[HSE] monoclinic ZrO2 in P21/c, Zr interstitial, charge -1, spin 1/2, about C1 symmetry, nucleus: Zr with 7 O at 2.04 to 2.34 Å, 4.19 Å from the atom with the most spin (remark: hardly checked against measurements for such a metal; the orbital term is left out, and may be large; the isotropic part lacks core polarization): Zr-91 spin-dipolar hyperfine constant A_dip (A∥ = A_iso + 2A_dip) = 1.65 MHz
[PBEsol on rescaled r2SCAN geometries] Ti in P63/mmc, N_i diffusion (remark: the same calculation in r2SCAN missed its lab check on diffusivities): migration energy E_m along [001] excluding zero-point energy = 2.39 eV, energy barrier for [001] diffusion with zero-point vibrational energy from r2SCAN = 2.36 eV
[LDA on r2SCAN+rVV10 geometries] Nd in place of Li at the 180° domain wall on (11-20) in R3c LiNbO3, the Y wall, charge +2, defect at (0.25, 0.25, 0.25) of the non-polar parent's rhombohedral cell, one defect per 82 Å² of wall (remark: not checked against measurements; uncorrected for its images' field, which can attract the wall): energy barrier for the domain wall to step through the defect in the easier direction = 0.007 eV, activation energy for the domain wall to step through the defect (harder direction) = 0.068 eV, overall DW propagation barrier across the defect site (easier direction) = 0.260 eV, overall activation energy for the domain wall to cross the defect, harder direction = 0.263 eV
[a collision-limit estimate on r2SCAN-D4//PBE0-D3(BJ)] gas-phase reaction Ir(Me-amd)(cod) → Ir(cod) + Me-amd, Me-amd: N,N'-dimethylacetamidinato, cod: 1,5-cyclooctadiene (remark: not checked against measurements): log10 k_∞ (s⁻¹), upper bound, 200 °C = -28.5, log10 k_∞ (s⁻¹), upper bound, 300 °C = -19.9, log10 k_∞ (s⁻¹), upper bound, 400 °C = -13.8
[PBEsol on HSE06 geometries] hafnon (HfSiO4), Ge substitutional on Hf, charge -1, spin 1/2, about C2v symmetry, nucleus: Ge with 6 O at 2.07 to 2.20 Å, part of the defect and with the most spin (remark: this charge is never the stable one; the isotropic part lacks core polarization): isotropic component of the germanium-73 hyperfine tensor = -1455 MHz, b(⁷³Ge) (hyperfine tensor with A∥ = a + 2b) = -2.77 MHz
[PBEsol (partly with r2SCAN force constants) + T-matrix and Boltzmann transport] ZnInGaO4 in R3m, Hf substitutional on Zn, modeled as ordered, 1 x 10^20 defects per cm^3 of charge +2, ignoring phonon scattering by free carriers, mean over all directions (remark: the same calculation in r2SCAN missed its lab check on dopants that give free carriers; the defect's scattering is probably a little low; the real, disordered material conducts heat much less well): lattice thermal conductivity (LTC) at T = 200 K = 28.9 W m-1 K-1, lattice thermal conductivity (LTC) at T = 400 K = 13.5 W m-1 K-1, lattice thermal conductivity (LTC) at T = 600 K = 8.86 W m-1 K-1
[PBE0-D3(BJ)//ωB97X-D3(BJ)] addition channel of the gas-phase RuO4 + CH3OH reaction leading to RuO3(CH3O)(OH) (remark: not checked against measurements; a species has a lower, rearranged form): enthalpy change of the reaction at 298 K = 82.8 kJ mol⁻¹
[r2SCAN+rVV10] LaAlO3 with an amorphous structure, reaction La-O + H2O → La-OH + H-O of one molecule with one La-O bond, one reaction site selected for a low transition state, bond length 2.5 Å, 6 O on the attacked La, 1 Al and 3 La on the leaving O, angles to that bond at O of 91°, 111° and 141° (remark: a learned potential made the glass; other bonds change too): zero-point shift in the energy of the molecular precursor state at the bond (free gas and empty glass as reference) = 0.07 eV
[HSE] F_S in free-standing monolayer GaS (remark: such values missed their lab check): (+1/0) donor level above the valence band = 1.80 eV, (+1/0) donor level below the conduction band = 1.44 eV, charge-state transition energy E(+1/0) on the absolute vacuum scale = -4.98 eV, (0/-1) acceptor level above the valence band = 2.28 eV, (0/-1) acceptor level below the conduction band = 0.96 eV, charge-state transition energy E(0/-1) on the absolute vacuum scale = -4.49 eV
[r2SCAN + T-matrix and Boltzmann transport] zinc-blende GaP, F substitutional on P, uncharged defect, fluorine relaxed away from the ideal site, effectively an interstitial with an adjacent vacancy (remark: this method missed its lab check): lattice thermal conductivity (LTC) with 1 × 10^17 defects/cm^3 at room temperature = 103 W m-1 K-1, phonon heat conductivity for 1 × 10¹⁸ defects per cubic centimetre at room temperature = 96.8 W m-1 K-1, lattice heat conductivity for 1 × 10¹⁹ defects per cubic centimeter at room temperature = 68.9 W m-1 K-1, lattice thermal conductivity (LTC) with 1 × 10^20 defects/cm^3 at room temperature = 32.3 W m-1 K-1, phononic thermal conductivity at room temperature with 1 × 10²¹ defects per cubic centimetre = 13.2 W m-1 K-1
[r2SCAN+rVV10] clean Ru(0001), reaction Cl* + H* → HCl (ligand's removal by adsorbed hydrogen; following HCl → Cl* + H*), 1.01 nm² slab cell: ΔE_ZPE of activation = -0.03 eV, ΔZPE of reaction (to separated products) = -0.02 eV
[r²SCAN] C substituting for Si at the Σ9 (221)[1-10] symmetric tilt grain boundary in fluorite CoSi2, solute replacing Si at 2.0 Å from the GB plane, coverage of 1 atom per 1.27 nm² (remark: not checked against measurements): ΔE_seg from a substitutional site in bulk CoSi2 (negative = attractive) = -1.01 eV
[HSE06 on r2SCAN+rVV10 geometries] 180° (100) domain wall of tetragonal BaTiO3, -0.5% epitaxial strain, polar axis along the film normal (remark: not checked against measurements; may not be converged with the cell's length): DW migration barrier (whole wall, one step) = 27.9 mJ/m²
[ωB97M-V//r2SCAN+rVV10] H-passivated GaN(0001), except at the reaction site, reaction SiH2(g) + NH2* → NH(SiH3)* (insertion in a surface bond) at a surface Ga atom, three out of four top-layer atoms carry H, as does an Ga next to the site, 1.05 nm² simulation cell (remark: not checked against measurements; a higher saddle may lie on the way; the surface rearranged as it relaxed): activation energy from the adsorbed state = 3.59 eV, backward reaction barrier = 2.90 eV
[PBEsol ΔSCF on r2SCAN+rVV10 geometries] hydroxylated monoclinic HfO2(-111), with 2.3 terminal OH and 2.3 bridging OH per nm², surface Hf atom (bonded to 6 O, and to N of the adsorbate; 1.8 Å below the adsorbate-free surface's top heavy atom; one of 2 alike) beside the adsorbed product of the step O-Hf(C5H5)(NMe2)2* + O3 → O-Hf(C5H5)(NMe2)(NMeCH2-OOOH)* (earlier: HfCp(NMe2)3 binds at O-H and loses NMe2 as HNMe2), coverage 0.76 per nm² (remark: its lab check passed, but had no case like this; the product may have lower forms; less sure for a transition metal in a compound): Hf 4f7/2 relative binding energy (substrate line set to zero) = 0.00 eV
[rev-vdW-DF2//r2SCAN+rVV10] bare W(110), tricarbonyl(cycloheptatriene)molybdenum adsorbed on a full inhibitor layer of acetylacetone (enol) (bound by Hacac → C5H7O2* + ½ H2; 2.7 per nm²), 1.48 nm² cell (remark: not checked against measurements): energy of molecular adsorption, with negative values meaning bound = -0.53 eV
[r2SCAN-D4/SMD//B3LYP-D4] aqueous-phase Ge–Si bond scission by OH⁻ in the Ge(OSiH3)(SiH3)2-SiH3 model cluster for SiGe under native oxide, 1 M etchant, 3 more waters treated explicitly, associative channel (remark: this method missed its lab check; in ωB97M-V/SMD it lies below a neighboring minimum, so is no barrier from that side): free energy of TS1 (Ge–O formation with H transfer) relative to the isolated reactants at 25 °C = 24.2 kJ mol⁻¹
[HSE06 ΔSCF] β-Ga2O3(-201) capped with amorphous Al2O3, O atom (bonded to 3 Al at 1.77 to 1.93 Å; 3.1 Å from the defect's centre; 3.2 Å into the amorphous Al2O3 from the interface) at an O vacancy with added F (charge +1; 0.9 Å into the amorphous Al2O3 from the interface) in a stack (remark: atoms' shifts narrowly missed their lab check; one small model of the interface; the glass has partly ordered): defect-induced shift in the O 1s binding energy of the same atom = 0.67 eV
[B2GP-PLYP-D3(BJ)//ωB97X-D3(BJ)] gaseous c-C2H4O, name: ethylene oxide (remark: not checked against measurements; the ion is at best metastable): electron affinity (adiabatic, anion rearranged) = -0.69 eV, vertical photodetachment energy of the anion in its rearranged form = 1.74 eV
[transition-state theory on optB88-vdW//r2SCAN+rVV10] amorphous SiO2 with 4.1 OH per 100 Å² of surface, reaction OH* + MeSO3H → O3SMe* + H2O (MeSO3H = methanesulfonic acid), 1.45 nm² supercell, gas pressure 10 Pa (remark: r2SCAN+rVV10 missed its lab check on sticking probabilities; one patch of a glass that a learned potential made; the slab has a lower form): log10 of the net rate per site in s⁻¹ at 150 °C, ignoring competing reactions = 2.6, log10 of the net rate per site in s⁻¹ at 250 °C, ignoring competing reactions = 2.6, log10 of the net rate per site in s⁻¹ at 350 °C, ignoring competing reactions = 1.7, log10 of the net rate per site in s⁻¹ at 450 °C, ignoring competing reactions = 1.1
[B2GP-PLYP-D3(BJ)//ωB97X-D3(BJ)] gas-phase electron-impact dissociative ionization ReOF3 + e⁻ → F⁺ + ReOF2 + 2e⁻ (remark: not checked against measurements): thermodynamic threshold energy at 0 K = 21.40 eV
[r²SCAN] Cl_O in amorphous In-Ga-Zn-O (In:Ga:Zn = 1:4:1), on a threefold-coordinated O site with Ga neighbors at 1.83, 1.92 and 2.15 Å in the pristine host (remark: a learned potential made the glass; not checked against measurements; one site in one model; in a larger cell the conduction band may take its electrons; includes a lasting rearrangement of the glass): (+1/-1) transition level below the conduction band = -0.76 eV
[ωB97X-D3(BJ)] gaseous GeH2(AsH3), name: (arsine)dihydridogermanium: Ge Hirshfeld charge = -0.05 e, stockholder (Hirshfeld) charge on each H atom attached solely to the central Ge = -0.11 e, Hirshfeld charge on the arsine ligand = 0.27 e
[r²SCAN] β-Ga2O3 in C2/m, K substitutional on Ga, at the 4i position with 6 O nearest neighbours at 2.00 Å on average: Bader charge of the K atom in charge state -2 = 0.78 e
[GGA-PBEsol] wurtzite-type AlN with boron on 25% of the cation sites, segregated to every second (0001) plane, Al36B12N48 cell relaxed to zero stress, P reversal in 48 f.u., lowest-energy path obtained with no constraints imposed (remark: not checked against measurements): polarization reversal barrier = 79.6 meV per formula unit
[rev-vdW-DF2] the reaction cyclo[C(CHCH3)CHCHCHCH]* → cyclo[C(CHCH2)CHCHCHCH]* + H* on Rh(211): C–H distance in the transition state, breaking bond = 1.37 Å, magnitude of the imaginary vibrational wavenumber at the saddle point, slab kept rigid = 441 1/cm, net atomic Bader charges summed over the adsorbate in the transition state = -0.21 e, zero-point energy contribution to the forward activation barrier = -0.13 eV
[GGA-PBEsol] sphalerite-type AlN with Mg and Si occupying 16.7% and 16.7% of the cation sublattice, respectively, fully relaxed, single Al32Mg8Si8N48 SQS (remark: not checked against measurements): cell parameter a = 4.389 Å
[GGA-PBEsol] wurtzite Al0.67Sc0.33N with O on 12.5% of the anion sites and compensating vacancies on 4.17% of the cation sites, stress-free, one quasi-random Al30Sc16N42O6 cell: κ_⊥ (static, perpendicular to c, fixed strain) = 9.60, low-frequency dielectric constant for E ∥ c, clamped cell = 13.87
[a mean-field microkinetic model on RPBE//rev-vdW-DF2 (worse than guessing on published processes)] PtSi deposition on the Si-terminated (011) face of PtSi (indexed with b < a < c) by thermal ALD with successive exposures to Pt(CH2CHCH2)2 and Si2H6, doses: 10 Pa for 2 s then 100 Pa for 10 s, with 5 s purges (remark: this model missed its lab check; growth from the precursor alone may be false; the model has no sink for the precursor's carbon, so any that stays limits growth; saturation is unsure, as dense layers rebuild the surface; no growth of PtSi, with solid C favoured; that may be false, as this functional puts deposition too far uphill; not yet steady): net Pt growth per cycle at 200 °C = 0.041 atoms/nm², net Si growth per cycle at 200 °C = 0.035 atoms/nm², net Pt growth per cycle at 300 °C = 0.018 atoms/nm², net Si growth per cycle at 300 °C = 0.018 atoms/nm²
[transition-state theory on rev-vdW-DF2//r2SCAN+rVV10] bare TiN(100), reaction [C4H9S]* + Zr(NMe2)4 → NMe2* + [C4H9S]Zr(NMe2)3 (Zr(NMe2)4 = tetrakis(dimethylamido)zirconium) at a full inhibitor layer of butanethiol (bound by BuSH → C4H9S* + ½ H2; 5.6 per nm²), less one molecule per cell,, 1.78 nm² cell, gas at 10 Pa (remark: not checked against measurements; a higher saddle may lie on the way; from a constrained structure, not a true saddle; its electronic state is in doubt; the reference layer relaxed to a lower form; with estimated vibrations): activation energy for reaction out of the adsorbed state from the Arrhenius equation at 250 °C = 3.43 eV, log10 of the forward rate constant from the adsorbed state (s⁻¹) at 250 °C = -25.6
[HSE06-D3(BJ)//r2SCAN+rVV10] amorphous Si3N4 with 4.3 NH2 and 4.3 NH per 100 Å² of surface, reaction Ru(PhEt)(Et-chd) → Ru(PhEt)* + Et-chd (Ru(PhEt)(Et-chd) = (1-ethyl-1,4-cyclohexadiene)(ethylbenzene)ruthenium) at a full inhibitor layer of acetic acid (bound by AcOH + NH2* → C2H3O2* + NH3; 4.3 per nm²), less one molecule per cell,, lateral cell area: 1.16 nm² (remark: not checked against measurements; crowded by its periodic images; from a constrained structure, not a true saddle; its edge-sharing tetrahedra may be unusually reactive; one patch of a glass that a learned potential made; the slab has a lower form): activation barrier from the adsorbed state = 1.90 eV
[LAK ΔSCF on r2SCAN geometries] orthorhombic Hf0.5Zr0.5O2 sandwiched between W(001) electrodes with 6.0 additional O atoms/nm², O atom (bonded to 1 Al at 1.82 Å, 1 W at 2.13 Å and 1 Zr at 2.18 Å; bonded to the added Al; 2.0 Å into the orthorhombic Hf0.5Zr0.5O2 from the electrode's outer plane that the polarization points towards) at Al on Zr's site (3.1 Å into the orthorhombic Hf0.5Zr0.5O2 from the electrode's outer plane that the polarization points towards) in a stack (remark: atoms' shifts narrowly missed their lab check; one small model of the interface; the stack has a lower, rebuilt form; the shift's zero is unsure by a few tenths of an eV): core-level O 1s binding-energy shift (relative to the mean line 3 to 5.5 Å from the metal in the orthorhombic Hf0.5Zr0.5O2 without the defect) = -0.63 eV